DFT results

compound; space group; theory; result
Gd4C2Cl5; Immm; r2SCAN; "theoretical density 5.70 g cm⁻³; energy above the lowest-energy combination of other phases 9 meV atom⁻¹; atomization energy per atom 5.29 eV/atom; total density of states (TDOS) at E_F 0.09 per eV per atom"
Y2Mg3In3; Pmmm; r2SCAN+rVV10; "theoretical density 5.18 g cm⁻³; energy above the lowest-energy combination of other phases 24 meV atom⁻¹; atomization energy per atom 3.19 eV/atom; total density of states (TDOS) at E_F 0.42 per eV per atom"
BaPd4B; Pnma; r2SCAN; "theoretical density 9.12 g cm⁻³; energy above the lowest-energy combination of other phases -62 meV atom⁻¹; atomization energy per atom 4.63 eV/atom; total density of states (TDOS) at E_F 0.22 per eV per atom"
TaAl2; I4_1/amd; r2SCAN; "theoretical density 8.16 g cm⁻³; energy above the lowest-energy combination of other phases 87 meV atom⁻¹; atomization energy per atom 5.32 eV/atom; total density of states (TDOS) at E_F 0.31 per eV per atom"
RbAu2Sb2; C2/m; r2SCAN+rVV10; "theoretical density 9.04 g cm⁻³; energy above the lowest-energy combination of other phases 17 meV atom⁻¹; atomization energy per atom 3.11 eV/atom; total density of states (TDOS) at E_F 0.31 per eV per atom"
Hf2Ta2Al3; P6/mmm; r2SCAN; "theoretical density 10.70 g cm⁻³; energy above the lowest-energy combination of other phases -11 meV atom⁻¹; atomization energy per atom 6.04 eV/atom; total density of states (TDOS) at E_F 0.47 per eV per atom"
Mg2GaCr3S8; R-3m; r2SCAN; "theoretical density 3.31 g cm⁻³; energy above the lowest-energy combination of other phases 28 meV atom⁻¹; atomization energy per atom 4.05 eV/atom"
GaHf4N3; P63/mmc; r2SCAN; "theoretical density 12.71 g cm⁻³; energy above the lowest-energy combination of other phases 31 meV atom⁻¹; atomization energy per atom 6.89 eV/atom; total density of states (TDOS) at E_F 0.22 per eV per atom"